Relaxed structures from a DFT study of the etch step (*O)3Si(OH) + HF(g) + NH3(g) → (*O)3SiF + H2O(g) + NH3(g) (HF replacing OH, with NH3 as the proton's relay) on amorphous SiO2 with 4.1 OH per nm²

They can include metastable forms and reference structures, such as a clean host or a free molecule. Learned potentials proposed many of the starting structures, and made any amorphous part.

A slab (FH16NO60Si29), relaxed in r2SCAN+rVV10 with the first 34 atoms held:
107
Lattice="12.0481 0 0 -0.1842 12.0409 0 0 0 25" pbc="T T F"
H 6.495 8.504 6
H 1.397 2.37 6.221
H 5.891 4.253 6.189
H 11.44 11.547 6.235
O 0.269 11.591 6.618
O 0.771 2.226 6.933
O 8.161 3.645 7.092
H 10.633 4.226 7.212
Si 6.606 3.958 7.436
Si 6.571 8.685 7.449
Si 0.771 0.764 7.654
O 7.192 10.182 7.744
H 2.94 4.14 7.884
Si 9.444 3.98 8.027
O 5.941 2.668 8.148
O 7.549 7.546 8.092
O 5.076 8.57 8.086
O 2.237 0.405 8.21
O 6.488 5.182 8.481
O 9.145 0.083 8.704
O 11.695 0.874 8.784
O 9.067 5.368 8.81
O 3.884 10.753 8.875
O 9.703 2.679 8.951
Si 7.654 6.183 8.968
Si 7.948 10.878 9.001
Si 3.326 0.06 9.347
Si 10.2 1.178 9.301
Si 4.285 9.267 9.312
O 8.806 9.659 9.647
O 2.968 8.441 9.835
O 6.863 11.426 10.101
O 5.329 9.28 10.562
O 2.308 11.819 10.685
Si 3.015 4.297 9.329
O 3.018 5.893 9.452
O 4.471 1.164 9.661
Si 5.362 2.515 9.664
O 4.385 3.748 9.988
O 1.81 3.592 10.155
O 7.336 6.415 10.542
Si 2.85 7.018 10.569
O 6.534 2.617 10.795
O 10.341 1.092 10.903
Si 9.192 9.471 11.217
O 1.407 6.783 11.267
O 11.736 3.264 11.549
O 10.672 10.015 11.495
O 4.137 7.024 11.57
Si 1.304 3.319 11.673
O 8.999 7.964 11.73
Si 7.101 11.492 11.701
O 9.043 3.18 11.769
Si 10.454 2.364 11.909
Si 4.961 8.395 11.908
Si 7.609 2.44 11.994
Si 7.66 7.072 11.982
Si 2.011 0.288 12.138
O 7.954 0.863 12.058
O 8.176 10.367 12.108
O 1.96 1.921 12.222
O 0.325 11.813 12.371
O 6.408 7.996 12.487
O 1.688 4.58 12.641
Si 1.163 6.13 12.74
O 5.847 11.319 12.706
O 3.965 9.255 12.844
Si 11.431 10.585 12.799
O 7.936 6.046 13.192
O 11.697 6.182 13.311
O 0.251 9.343 13.338
O 2.751 11.618 13.272
O 10.709 1.821 13.403
O 7.116 2.78 13.5
O 1.959 7.184 13.702
O 10.378 11.234 13.886
Si 3.357 10.263 13.952
Si 1.154 8.45 14.362
H 7.985 10.38 14.364
Si 5.934 11.276 14.354
Si 10.27 0.698 14.465
Si 7.347 1.863 14.835
Si 8.219 6.448 14.765
O 9.713 7.09 14.832
O 7.147 10.302 14.835
O 6.202 0.736 14.917
O 8.734 0.981 14.852
Si 11.228 6.534 14.859
O 2.271 9.497 14.884
O 4.564 10.675 14.931
H 7.093 8.41 15.108
O 7.13 7.473 15.348
O 0.117 7.784 15.4
O 8.183 5.104 15.667
O 11.447 5.211 15.726
H 12.032 0.778 15.872
O 11.079 0.899 15.873
H 7.461 3.743 15.965
O 7.262 2.781 16.148
H 8.792 5.087 16.468
H 10.899 5.075 16.539
H 10.15 1.858 17.291
H 8.547 2.286 17.422
F 9.771 4.818 17.601
H 9.687 3.489 17.804
N 9.477 2.387 17.854
H 9.471 2.044 18.806

A slab (FH16NO60Si29), relaxed in r2SCAN+rVV10 with the first 34 atoms held:
107
Lattice="12.0481 0 0 -0.1842 12.0409 0 0 0 25" pbc="T T F"
H 6.495 8.504 6
H 1.397 2.37 6.221
H 5.891 4.253 6.189
H 11.44 11.547 6.235
O 0.269 11.591 6.618
O 0.771 2.226 6.933
O 8.161 3.645 7.092
H 10.633 4.226 7.212
Si 6.606 3.958 7.436
Si 6.571 8.685 7.449
Si 0.771 0.764 7.654
O 7.192 10.182 7.744
H 2.94 4.14 7.884
Si 9.444 3.98 8.027
O 5.941 2.668 8.148
O 7.549 7.546 8.092
O 5.076 8.57 8.086
O 2.237 0.405 8.21
O 6.488 5.182 8.481
O 9.145 0.083 8.704
O 11.695 0.874 8.784
O 9.067 5.368 8.81
O 3.884 10.753 8.875
O 9.703 2.679 8.951
Si 7.654 6.183 8.968
Si 7.948 10.878 9.001
Si 3.326 0.06 9.347
Si 10.2 1.178 9.301
Si 4.285 9.267 9.312
O 8.806 9.659 9.647
O 2.968 8.441 9.835
O 6.863 11.426 10.101
O 5.329 9.28 10.562
O 2.308 11.819 10.685
Si 3.01 4.293 9.332
O 3.012 5.89 9.466
O 4.47 1.162 9.657
Si 5.362 2.512 9.662
O 4.379 3.742 9.989
O 1.798 3.601 10.158
O 7.307 6.449 10.522
Si 2.85 7.022 10.573
O 6.537 2.611 10.78
O 10.341 1.097 10.903
Si 9.184 9.473 11.219
O 1.407 6.808 11.281
O 10.662 10.017 11.504
O 11.725 3.269 11.561
O 4.13 7.029 11.588
Si 1.292 3.315 11.674
O 9.001 7.962 11.727
Si 7.092 11.492 11.707
O 9.032 3.174 11.774
Si 10.442 2.36 11.926
Si 4.982 8.393 11.909
Si 7.598 2.434 11.994
Si 7.677 7.053 11.969
Si 1.998 0.292 12.134
O 7.953 0.858 12.059
O 8.148 10.345 12.107
O 1.965 1.926 12.216
O 0.307 11.832 12.35
O 6.403 7.932 12.528
O 1.68 4.588 12.641
Si 1.148 6.13 12.736
O 5.839 11.32 12.715
Si 11.402 10.625 12.804
O 3.998 9.23 12.88
O 8.007 5.927 13.057
O 11.692 6.205 13.318
O 0.256 9.386 13.335
O 2.737 11.599 13.254
O 10.705 1.827 13.415
O 7.051 2.779 13.475
O 1.949 7.177 13.729
O 10.33 11.257 13.864
Si 3.37 10.278 13.953
H 7.925 10.238 14.338
Si 1.137 8.49 14.351
Si 5.942 11.299 14.372
Si 10.256 0.714 14.497
Si 8.443 5.941 14.636
H 3.689 6.802 14.633
Si 7.313 1.898 14.84
O 9.684 6.987 14.792
O 6.17 0.769 14.912
O 8.723 1.081 14.865
Si 11.239 6.57 14.874
O 2.305 9.466 14.885
O 7.138 10.35 14.88
O 4.558 10.697 14.941
H 5.292 7.217 14.98
O 9.048 4.491 15.063
N 4.427 6.805 15.343
O 0.102 7.828 15.397
H 8.439 3.929 15.6
O 7.216 6.414 15.557
H 4.721 5.806 15.687
O 11.193 0.749 15.811
H 10.826 4.68 15.814
O 11.542 5.332 15.861
H 6.614 5.685 15.891
O 7.255 2.887 16.11
H 4.115 7.368 16.129
H 6.471 3.517 16.182
F 5.492 4.691 16.154
H 11.051 1.428 16.471
